Simulation summary

K2LiNi3O8 (R-3m) by r2SCAN+U => ρ 3.80 g/cm^3, decomposition energy (negative if stable) 112 meV per atom, N(E_F) 0.33 per eV per atom
NaOH (P2₁3) by PBE => ρ 1.75 g/cm^3, decomposition energy (negative if stable) 39 meV per atom, cohesive energy 3.44 eV/atom; vs expt.: NaOH (Cmcm): density = 2.03 g/cm³, cohesive energy = 999.75 kJ/mol, or 3.4539 eV per atom (enthalpy of atomisation at 298.15 K)
Nb₂Ni₃Al intermetallic (P6₃/mmc) by r2SCAN => largest site-resolved magnetic moment 0.55 Bohr magnetons, magnetization 0.37 T, abs((N_↑ − N_↓)/(N_↑ + N_↓)) at E_F 46 %, magnetic energy difference ΔE = E_other − E_FM (lowest-energy other order) 11 meV per magnetic atom
cesium sodium antimonide Cs₂NaSb (P6₃/mmc) by r2SCANh => formation energy per atom -0.57 eV/atom
TiO2 (I-42d) by r2SCAN => formation energy per atom -3.14 eV/atom; vs expt.: TiO2 (phase not stated): formation enthalpy = -3.266 eV/atom
lanthanum copper silicide LaCu₂Si₂ (I4/mmm) by r2SCAN => magnetic moment per atom 0.00 μ_B/atom
sodium beryllium antimonide NaBeSb (P6₃/mmc) by HSE06 => calculated band gap E_g 1.48 eV
Y₂Co₃Al intermetallic (R3̄m) by r2SCAN => ρ 6.28 g/cm^3, decomposition energy (negative if stable) 48 meV per atom, cohesive energy 4.55 eV/atom, N(E_F) 0.67 per eV per atom